Calculated properties

Be3MnCoZn3 (P-4m2) by LDA → lattice constant a 3.489 Å, lattice constant c 6.707 Å, density 6.855 g/cm³, mean distance to the nearest neighbour 2.381 Å, shortest distance from Be to its first shell of neighbours 2.348 Å, longest distance from Be to its first shell of neighbours 2.493 Å
In$_{3}$Ru (P4$_{2}$/mnm) by PET-OMat-S (machine-learned potential) → volume 23.1 Å³/atom
HfSTe (R3m) by PET-OMAD-S (machine-learned potential) → volume 25.6 Å³/atom
NdZn₂Si₂ (neodymium zinc silicide) (I4/mmm), at 2 GPa by LDA → density of states within about 0.2 eV of the Fermi level 2.585 states/eV per atom, spin polarisation near the Fermi level 82.44 %, largest spin moment on one atom 3.279 μB
CoPtFeMn (P4mm) by PBE → formation energy -0.13 eV/atom
ordered Si$_{0.5}$Ge$_{0.25}$Sn$_{0.25}$ (P3m1), +0.8% uniaxial strain along [11-20] by PBEsol → mean transverse strain -0.179 %
rutile TiO$_{2}$ by GW (G₀W₀@PBE) → calculated band gap 3.11 eV; vs lab value: band gap = 3.03 eV (rutile, bulk)
TiSiC2 (P63mc) by PBE → calculated smallest direct gap 1.226 eV